Simulation summary

r2SCAN meta-GGA predicts that a (0001)-oriented surface of Nb6K2P3S6 in No. 189 has a molecular H2 adsorption energy (DFT, r2SCAN) of -0.08 eV.